Simulation summary

formula & case & method & remark & core-level Pd 3d5/2 binding energy (from the Fermi level, calibrated to one measured line) [eV] & core-level Pd 3d5/2 binding-energy shift (relative to the substrate's own line) [eV] & initial-state part of the Pd 3d5/2 shift (relative to the substrate's own line) [eV] & final-state (screening) part of the Pd 3d5/2 shift (relative to the substrate's own line) [eV] \\
\hline
clean Pd(111) & surface Pd atom (bonded to 9 Pd, and to Cl of the adsorbate; 0.1 Å above the adsorbate-free surface's top heavy atom) beside reacted SiHCl3 (split into Cl3Si (on Pd) and H (on Pd)), at a coverage of 0.95/nm² & r2SCAN ΔSCF on r2SCAN+rVV10 geometries & its lab check passed, but had no case like this; other products may be lower & 335.01 & -0.08 & -0.18 & 0.10 \\